## AlAsSZn (R3m)
r²SCANh results
average volume per atom: 21.2 Å3/atom

## Mn3O10Se3 (C2/m)
r²SCAN results
remark: the magnetic order is undecided
net magnetic moment μ: 0.20 μB/atom

## nickel tungsten oxide (P2/c), (11-1) facet
r²SCAN+U results
surface energy per unit area: 0.92 J/m²

## BGe2Li5O8 (P1)
B3LYP results
average volume per atom: 9.7 Å3/atom

## Se5Sn2Y2 (P-3m1)
r²SCAN+rVV10 results
modulus of rigidity: 18 GPa
Young's modulus: 47 GPa

## Ba3HfO5 (Amm2), (100) facet
r²SCAN results
surface energy per unit area: 0.53 J/m²

## PbLu4Se3 (Pm-3m)
r²SCAN+rVV10 results
surface energy weighted by Wulff facet area fractions: 0.75 J/m²
dominant facet family's share of the equilibrium crystal shape (ECS) area: 86 %
Wulff shape flatness: 1
elongation of the equilibrium crystal habit: 1
sphericity of the Wulff shape: 0.85
nanoparticle formation energy (size 5 nm): -1.356 eV per atom

## WRe5Ga6Si6 (Pmm2)
r²SCAN results
modulus of rigidity: 163 GPa
Young's modulus: 392 GPa